DFT results

O-covered Mo(110) (0.50 ML, threefold sites, 2×1), surface Mo atom (bonded to O and 10 Mo, and to N and C of the adsorbate; 1.1 Å below the adsorbate-free surface's top heavy atom) beside reacted imidazole (split into C3H3N2 (on Mo) and H (on Mo)), surface concentration Γ = 0.89 nm⁻² by PBEsol ΔSCF on r²SCAN+rVV10 geometries (remark: its lab check passed, but had no case like this; other products may be lower) -> Mo 3d5/2 binding energy (referenced to the Fermi level, calibrated to one measured line) 228.19 eV, E_B(Mo 3d5/2) − E_B(substrate Mo 3d5/2) 0.29 eV